Simulation summary

DFT-r2SCAN run on Mg₅Tl₂In₁₂Si₅Sb₄P₂₀ [#121] finished: ρ = 4.28 g/cm^3, cohesive energy Ec = 3.35 eV/atom
DFT-r2SCAN run on anti-Ruddlesden-Popper Ba₄Sb₂O [#139] finished: ρ = 5.26 g/cm^3, energy relative to the most stable decomposition products = -37 meV per atom, cohesive energy Ec = 4.08 eV/atom
DFT-r2SCAN run on Ti₁₇O₃₂ [#119] finished: ρ = 3.93 g/cm^3, energy relative to the most stable decomposition products = 24 meV per atom, cohesive energy Ec = 6.75 eV/atom, electronic density of states at the Fermi level N(EF) = 0.13 per eV per atom
DFT-r2SCAN run on AgF2 [Cmc21] finished: ρ = 5.32 g/cm^3, energy relative to the most stable decomposition products = 111 meV per atom, cohesive energy Ec = 2.76 eV/atom [observed: AgF2 (orthorhombic, Pbca): density 5.942 g/cm³]
DFT-r2SCAN run on Y3Co8Ge [P63/mmc] finished: ρ = 7.58 g/cm^3, energy relative to the most stable decomposition products = 126 meV per atom, cohesive energy Ec = 4.65 eV/atom, electronic density of states at the Fermi level N(EF) = 0.93 per eV per atom
DFT-r2SCAN run on SrCdB2O5 [P21/c] finished: ρ = 4.47 g/cm^3, energy relative to the most stable decomposition products = 13 meV per atom, cohesive energy Ec = 5.80 eV/atom
r2SCAN+rVV10 run on RbY₃Hf₂O₉ [#11] finished: ρ = 6.74 g/cm^3, energy relative to the most stable decomposition products = 41 meV per atom, cohesive energy Ec = 7.18 eV/atom
DFT-r2SCAN run on bixbyite Ga₂O₃ finished: ρ = 6.27 g/cm^3, energy relative to the most stable decomposition products = 34 meV per atom, cohesive energy Ec = 4.89 eV/atom [observed: Ga2O3 (corundum, R-3c): density 6.44 g/cm³ (calculated from unit cell); Ga2O3 (β, monoclinic, C2/m): cohesive energy 4.9031 eV per atom (0 K)]
DFT-r2SCAN run on Rb2LiGdH6 [Fm-3m] finished: ρ = 3.34 g/cm^3, energy relative to the most stable decomposition products = 142 meV per atom, cohesive energy Ec = 2.43 eV/atom
DFT-r2SCAN run on MnAl [P-1] finished: ρ = 4.88 g/cm^3, energy relative to the most stable decomposition products = 26 meV per atom, cohesive energy Ec = 3.71 eV/atom, electronic density of states at the Fermi level N(EF) = 0.40 per eV per atom [observed: MnAl (τ (L1_0), P4/mmm): density 5.2 g/cm³]
DFT-r2SCAN run on TiRe [#221] finished: ρ = 13.00 g/cm^3, cohesive energy Ec = 6.54 eV/atom, electronic density of states at the Fermi level N(EF) = 0.71 per eV per atom
r2SCAN+rVV10 run on RbCd₂AlTe₄ [#121] finished: ρ = 5.12 g/cm^3, energy relative to the most stable decomposition products = 103 meV per atom, cohesive energy Ec = 2.80 eV/atom